(111)-oriented CsCl-type ZrZn surface / r2SCAN+rVV10 / surface formation energy 2.2 J m⁻²
normal spinel magnesium indium sulfide / r2SCAN+rVV10 / shear elastic modulus 27 GPa / Young's modulus E 73 GPa
NbSiSb in #129 / r²SCAN / formation energy -0.5 eV atom⁻¹
potassium manganese chloride (KMnCl₃) in #62, (011)-oriented surface / r2SCAN+rVV10 / surface formation energy 0.3 J m⁻²